Simulation summary

* isolated neutral K–Ga atom pair, lowest electronic state found, spin-unrestricted: scalar-relativistic ωB97M-V (remark: unlike r2SCAN's) number of spin-up minus spin-down electrons with the atoms 0.3 Å apart 0.00
* α-aluminum(III) oxide, rhodium incorporated on the aluminum sublattice, net spin 2 μB at charge +2 and 1 μB at charge +1: HSE06 mass-weighted displacement ΔQ between charge states +2 and +1 1.00 amu^½ Å, largest atom displacement on changing charge state, +2/+1 0.11 Å
* the product complex of the gas-phase ligand exchange ZnCl2 + AlH3 → ZnHCl + AlH2Cl, singlet: PW6B95-D3(BJ)//ωB97X-D3(BJ) (remark: not checked against measurements) H − H(separated reactants) at 298 K -165.8 kJ mol⁻¹
* reaction Rh(CH2CHCHCH2)Cp(g) + 9/2 N2H4(g) → Rh(s) + 9 HCN(g) + 10 H2(g): CCSD(T) with measured sublimation enthalpies ΔH_rxn(298 K) 5.11 eV
* cubic gallium monoarsenide, bismuth incorporated on the gallium sublattice, neutral, 1e20 defects/cm³, 300 K, relaxation-time approximation: HSE06 (partly with r2SCAN force constants) + T-matrix and Boltzmann transport (remark: the same calculation in r2SCAN missed its lab check; from a small supercell, whose images affect the defect strongly) ν at 50% cumulative κL 2.4 THz, MFP at the 50% point of the phonon thermal conductivity accumulation function 72 nm
* methylated amorphous SiO₂ with 2.8 Si-CH₃/nm² and 1.4 OH/nm² (model of SiOCH), reaction OH* + PhCOOH → C7H5O2* + H2O (PhCOOH = benzoic acid), 1.45 nm² cell, gas at 10 Pa: transition-state theory on ωB97M-V//r2SCAN+rVV10 (remark: not checked against measurements; one patch of a glass that a learned potential made; the slab may have a lower form) Arrhenius-form activation energy for release of the gaseous product from the surface at 250 °C 0.35 eV, common logarithm of k_des in s⁻¹ for the volatile product at 250 °C 11.2
* zinc-blende Si₀.₅Ge₀.₅, rhenium incorporated on the silicon sublattice, an ordered alloy, net spin 2 μB at charge +1 and 1 μB at charge 0: HISS (remark: such barriers missed their lab check, and real ones can be far lower) height of the crossing point above the initial-state minimum in the configuration coordinate diagram, hole capture at q = 0 0.13 eV, hole capture barrier from Marcus theory (initial charge state 0) 0.10 eV
* amorphous In-Ga-Zn oxide (In:Ga:Zn = 2:2:1), Zn atom (bonded to 6 O; to 5 O without the defect; 2.59 Å from the defect) at interstitial H (charge +1; as a hydroxyl; nearest metals Zn at 2.4 Å, Zn at 2.6 Å, In at 2.7 Å, In at 2.7 Å and In at 2.8 Å): LAK on r2SCAN geometries (remark: such values missed their lab check; a learned potential made the glass) nuclear quadrupole coupling constant C_Q of ⁶⁷Zn -14.8 MHz
* amorphous ternary oxide containing indium and gallium in a mole ratio of 1 to 1, O atom (neighbours Ga at 1.84 Å (which has 4 O), In at 2.02 Å (4 O), In at 2.25 Å (5 O)), defect-free, quenched sample 4, 1 eV broadening, energy scale calibrated to ZnO's measured peak: LAK with a full core hole on r2SCAN geometries (remark: not checked against measurements; a learned potential made the glass) O K-edge absorption cross section at the 1st of 4 peaks 0.97 Mb, cross section at the 2nd of 4 maxima in the O K-edge NEXAFS 0.76 Mb, O K-edge absorption cross section at the 3rd of 4 peaks 0.51 Mb, σ_peak (O K-edge, peak 4 of 4) 0.47 Mb
* reaction Mo((CH3)3CN)2(N(CH3)2)2* → Mo((CH3)3CN)(N(CH3)2)2* + (CH3)3CN* on Si-terminated tetragonal MoSi2(112) precovered with 15.7 Si per nm², 1.65 nm² cell: rev-vdW-DF2 (remark: this method missed its lab check on clean surfaces' barriers; the surface itself rearranges; the layer rearranges into a lower form than its reference; the search may have missed a lower arrangement of the layer; the layer is metastable; the clean surface was searched harder than the layer; only an estimate, as no saddle converged; it binds differently on the clean surface; the clean surface's value is doubtful) difference in gas-referenced transition-state energy between the covered and clean surfaces (covered − clean) -0.14 eV
* gaseous WCp2H2, name: bis(cyclopentadienyl)dihydridotungsten: ωB97M-V//ωB97X-D3(BJ) (remark: not checked against measurements) VIE 6.17 eV, AIE 6.03 eV
* amorphous mixed oxide of indium, gallium and zinc in the atomic proportions 5:1:3, O atom (bonded to 3 In; 3.19 Å from the defect) at interstitial H (charge -1; as a hydroxyl; nearest metals Zn at 2.4 Å, Ga at 2.5 Å, In at 2.6 Å, In at 2.7 Å and In at 2.8 Å): HSE06 on r2SCAN geometries (remark: such values missed their lab check; a learned potential made the glass; metals trap two of the electrons, and in HSE06 such forms are almost never as stable as charge +1) ¹⁷O quadrupolar coupling constant C_Q 5.70 MHz